Crystal & Case & Functional & Remark & Result & experimental value \\
\hline
bare TiN(100) against amorphous SiO2 terminated by 4.1 OH per nm² & initial uptake of tricarbonyl(trimethylenemethane)ruthenium after the inhibitor trichloro(propyl)silane (100 Pa; a full layer wherever it stays), at 10 Pa precursor & transition-state theory on optB88-vdW//r²SCAN+rVV10 (no better than guessing on published processes) & r2SCAN+rVV10 missed its lab check on sticking probabilities; first steps on ideal surfaces, not a film's selectivity; one patch of a glass that a learned potential made; the reference surface relaxed to a lower form; the slab has a lower form; this approach missed its lab check on selectivity; uptake on TiN(100) is rough & orders of magnitude in uptake-rate ratio, TiN(100) over SiO2, at 150 °C -5.9 & - \\
m-HfO2 & Hf-site Ir, total spin moment of 1 μB in the -2 charge state and 0 μB in the -3 charge state & DFT (r2SCAN) & one charge is never the lowest (negative U); such values missed their lab check & reorganisation energy λ for q = -2, starting at the q = -3 equilibrium geometry 0.83 eV; Huang–Rhys factor on the q = -2 potential energy surface, starting from the q = -3 structure 25; effective phonon energy ħΩ in charge state -2, along the -2/-3 configuration coordinate 25 meV; reorganisation energy λ for q = -3, starting at the q = -2 equilibrium geometry 0.88 eV; Huang–Rhys factor on the q = -3 potential energy surface, starting from the q = -2 structure 24; effective phonon energy ħΩ in charge state -3, along the -2/-3 configuration coordinate 29 meV & - \\
solid Zn4(dmae)4(Et)4 & molecular crystal, space group P21/c, 4 formula units per primitive cell, an ordered model of a disordered crystal & rev-vdW-DF2 & - & D_calc 1.425 g/cc; lattice constant along the unique axis 10.770 Å & - \\
gas-phase reaction [Li(OiPr)]2 → 2 Li(OiPr) & - & r²SCAN-D4//PBE0-D3(BJ) & not checked against measurements & dissociation enthalpy ΔH at 298 K 236.7 kJ/mol & - \\
the reaction Co(CH3C(O)CHC(CH2)O)* → Co* + CH3C(O)CHC(CH2)O* on Al/Co-terminated CoAl(110) & - & RPBE//rev-vdW-DF2 & the saddle has no imaginary mode on a rigid slab; the program warned about an electronic state & activation energy from the adsorbed reactant 0.95 eV & - \\
H_i in a melt-quenched a-InGaZnO4 model, dT/dt = -3 K/ps during the quench & 168-atom supercell, sample 8 & HISS + transition-state theory with r²SCAN prefactors & a learned potential made the glass; the activation energy is too high, to judge by measurements & Arrhenius Ea of defect diffusivity D, charge +1, 100–400 °C 1.20 eV; common logarithm of the pre-exponential diffusion constant D₀ in cm² s⁻¹, charge state +1, 100 to 400 °C -2.2 & - \\
alpha-Ga2O3 & averaged over crystallographic directions & HSE06 (partly with r²SCAN force constants) + Boltzmann transport (3- and 4-phonon and isotope scattering) & not checked against measurements & lattice contribution to the thermal conductivity at 200 K 25.0 W/m-K; lattice contribution to the thermal conductivity at 300 K 14.7 W/m-K; lattice contribution to the thermal conductivity at 400 K 10.5 W/m-K; lattice contribution to the thermal conductivity at 600 K 6.88 W/m-K & Ga2O3 (β, C2/m): thermal conductivity 0.2 W/(cm K) \\
acid hydrolysis of the Ge–O bond in the GeO2 cluster model Ge(OH)F2-OGe(OH)3 by aqueous H3O⁺ & 3 additional explicit water molecules, 1 M etchant, associative mechanism & r²SCAN-D4/SMD//B3LYP-D4 & this method missed its lab check; in ωB97M-V/SMD it lies below a neighboring minimum, so is no barrier from that side; probably too high, as the hydronium must stay beside the bond & relative Gibbs energy of the third transition state (hydrogen transfer, 25 °C, separated reactants = 0) 4.4 kJ/mol & - \\
the gas-phase ion-pair formation e⁻ + pyridazine → C4H3N2⁺ (SMILES [c]1ccnnc1) + H⁻ + e⁻ & - & CCSD(T)//ωB97X-D3(BJ) & not checked against measurements & thermochemical threshold Eth(0 K) 12.46 eV & - \\
adsorbed ZnF2 on Mo(110) & - & detailed balance with unit sticking on r²SCAN+rVV10//rev-vdW-DF2 & the same calculation in rev-vdW-DF2 missed its lab check on binding energies; an adsorbate has partly split; some starts fell apart, so it may be short-lived & log10 k_des (s⁻¹) at 200 °C -16.2; log10 k_des (s⁻¹) at 300 °C -10.7; log10 k_des (s⁻¹) at 400 °C -6.9 & - \\
amorphous form of In2O3 & O atom (bonded to 3 In; 3.75 Å from the defect) at an O vacancy (charge +2; the missing O was bonded to 4 In; nearest metals In at 2.2 Å, In at 2.5 Å, In at 2.9 Å, In at 3.0 Å and In at 3.6 Å) & DFT (r2SCAN) & not checked against measurements; a learned potential made the glass; without the cell's charged background, about 0.2 eV higher per unit of positive charge; with the core hole its sign may differ & initial-state O 1s binding energy relative to the average for oxygen in the defect-free film -0.06 eV; initial-state ΔBE(O 1s) vs. the same atom without the defect -0.12 eV & - \\
the gas-phase dissociative electron attachment e⁻ + PH2(OtBu) → PH2 + OtBu⁻ & - & PBE0-D3(BJ)//ωB97X-D3(BJ) & not checked against measurements & thermochemical threshold Eth(0 K) 1.52 eV & - \\
MoO2Cl2 precursor or gas species adsorbed on hydroxylated anatase TiO2(001), terminal OH site density 4.7/nm² & adsorbed without dissociation, 0.78/nm² & r²SCAN+rVV10 & distant slab atoms move, so it may depend on the cell's size; the real surface's reconstruction is left out & slab deformation energy 1.81 eV; ΔE_def of the adsorbate 1.62 eV; E_int between the deformed adsorbate and surface -4.71 eV; nonlocal dispersion component of E_ads -0.48 eV; zero-point energy change upon adsorption (ΔZPE) 0.03 eV; largest harmonic wavenumber of the adsorbed species 1010 cm-1 & - \\
amorphous Si2N2O functionalized with NH2 at 1.7/nm², OH at 3.4/nm² and NH at 3.4/nm² & reaction O-[C3H9Si]* + MoCl5 → O-MoCl4* + [C3H9Si]Cl at a full inhibitor layer of (dimethylamino)trimethylsilane (bound by SiMe3(NMe2) + H* → SiC3H9* + C2H7N; 2.5 per nm²), 1.18 nm² supercell & optB88-vdW//r²SCAN+rVV10 & not checked against measurements; its edge-sharing tetrahedra may be unusually reactive; one patch of a glass that a learned potential made; the slab has a lower form & energy of the separated products relative to the separated reactants -0.16 eV & - \\
elementary step Ta(CH2)(CH3)2Cl2* + * → Ta(CH3)2Cl2* + CH2* on Al-terminated Al3Ta(110) & - & harmonic transition-state theory on optB88-vdW//rev-vdW-DF2 & the same calculation in rev-vdW-DF2 missed its lab check on barriers & decadic logarithm of the forward rate coefficient in s⁻¹ at 200 °C 7.7; decadic logarithm of the forward rate coefficient in s⁻¹ at 300 °C 8.5; decadic logarithm of the forward rate coefficient in s⁻¹ at 400 °C 9.0; log10 of the backward rate constant in site⁻¹ s⁻¹ at 300 °C and unit coverages 3.8 & - \\
Ru(0001) fully covered with fcc-site H & C atom (in C11H24N3Zr, which has no bond to the surface; bonded to 3 H and N; C-N 1.44 Å) of reacted ZrCp(NMe2)3 (turned into C11H24N3Zr (with H from the slab, with no bond to the surface)), areal coverage of 0.99 per square nanometer & RPBE ΔSCF on r²SCAN+rVV10 geometries & its lab check passed, but had no case like this; other products may be lower; the hole is probably overscreened in this small cell; a charge-transfer final state, so the main line may lie higher & C 1s binding energy (referenced to the Fermi level, calibrated to one measured line) 286.36 eV & - \\